Simulation summary

r²SCAN gives Ca3ZnSc3S8 [R-3m] an ε′(633 nm) of 5.3 and an imaginary part of the dielectric constant at a wavelength of 633 nm of 0.29.

r²SCAN+rVV10 predicts that Y6Ge2AsSe3 [C2/m] has a volume-normalised absorption cross-section of a small spherical particle in water over 400–700 nm of 14 μm²/μm³ and a volume-normalised absorption cross-section of a small spherical particle in water over 700–1350 nm of 5.7 μm²/μm³.